diffusion of the N vacancy along the (10-12) twin boundary in WC-type TaN was studied in RPBE (remark: not checked against measurements), where its diffusion barrier along [1-210] equals 2.23 eV, its diffusion barrier along [10-1-1] equals 3.52 eV, its excess migration barrier over bulk for the easiest direction equals -1.54 eV and its migration barrier in the easiest direction minus the bulk's, plus the segregation energy equals -3.26 eV.
Cu migration by the interstitial mechanism in TiB2 [P6/mmm] was studied in PBEsol on r²SCAN geometries (remark: not checked against measurements), where its in-plane migration barrier, (001) plane equals 1.04 eV, its activation energy for migration in three dimensions equals 1.72 eV, its energy cost of the true interstitial over the most stable form, where it replaces a host atom on its site equals 0.61 eV and its activation energy for migration as a true interstitial, with no stop on a host atom's site equals 0.43 eV.